First-principles data

* ordered In0.5Ga0.5P in P3m1: optB88-vdW calculated energy band gap 0.35 eV; vs experimental value: In0.5Ga0.5P (alloy, F-43m): band gap 1.9 eV (298 K, direct, random alloy (disordered Ga/In))
* GeH3F2NOS in P-1, at 0.5 GPa: rev-vdW-DF2 calculated energy band gap 5.35 eV